Simulation summary

Compound	Case	Theory	Remark	Total EI cross section (200 eV) [Å²]	Total EI cross section (500 eV) [Å²]	Total EI cross section (1000 eV) [Å²]
gaseous AgF2	name: silver difluoride	binary-encounter-Bethe (BEB) theory on G0W0 levels//ωB97X-D3(BJ)	not checked against measurements	6.82	4.51	2.87